DFT results

Formula; Symmetry; System; Functional; Adsorption energy of CO by HSE06+D4 [eV]
SnHgAg2Te3S; Cm; (010) facet; the study of adsorption in HSE06+D4 (starting from r²SCAN's structures); -0.32
BiScSe3; P21/m; (10-1) surface; the study of adsorption in HSE06+D4 (starting from r²SCAN+rVV10's structures); -0.66